Calculated properties

Calculations on the aqueous cleavage of the Si-N bond of Si(OH)3-NH2 (a cluster model of silicon nitride) by F⁻ (2 further explicit waters, etchant at 1 mol/L, associative path) with LC-ωPBE-D3(BJ)/SMD//B3LYP-D4 (remark: this method missed its lab check; the change with temperature is unreliable; ωB97M-V's Si-N barriers are far below those from measured etch rates) yield a log10 of the Eyring rate per bond in s⁻¹ (80 °C, 1 mol/L of etchant) of 5.2. Calculations on the aqueous cleavage of the Si-Si bond of SiH(SiH3)2-SiH3 (a cluster model of silicon) by HF with HCl (3 further explicit waters, etchant at 1 mol/L, its parts already together, direct path with no adduct) with PBE0-D3(BJ)/SMD//B3LYP-D4 (remark: this method missed its lab check; the change with temperature is unreliable) yield a log10 of the Eyring rate per bond in s⁻¹ (80 °C, 1 mol/L of preassociated etchant) of -8.2. Calculations on Si–Si bond scission by HF2⁻ in water for the silicon model cluster SiH2(OH)–Si(SiH3)3 (1 M etchant, 3 more waters treated explicitly, associative channel) with r2SCAN-D4/SMD//B3LYP-D4 (remark: this method missed its lab check; the change with temperature is unreliable) yield a log10 of the Eyring rate per bond in s⁻¹ (80 °C, 1 mol/L of etchant) of 5.0. Calculations on the hydrolysis of the Ge-Ge bond in GeF3-GeH3 (a cluster model of germanium) in aqueous solution (extra explicit H2O: 3, medium: pure water, mechanism: associative) with r2SCAN-D4/SMD//B3LYP-D4 (remark: this method missed its lab check; the change with temperature is unreliable; ωB97M-V's barriers for Ge and SiGe are far above those from measured etch rates) yield a log10 of the Eyring rate per bond in s⁻¹ (80 °C, in pure water) of -13.1 and a log10 of the Eyring rate per bond in s⁻¹ (160 °C, in pure water) of -10.1.